r2SCAN on r2SCAN+rVV10 geometries gives a surface Mo atom (bonded to O and 10 Mo, and to N of the adsorbate; 1.1 Å below the adsorbate-free surface's top heavy atom; one of 2 alike) beside intact adsorbed NH2 on Mo(110), with half a layer of O in threefold hollows (2×1) (coverage 0.89 per nm²) a Bader charge of Mo (ground state) of 0.60 e and a Bader charge of Mo (with the core hole, counting its charge) of 0.14 e.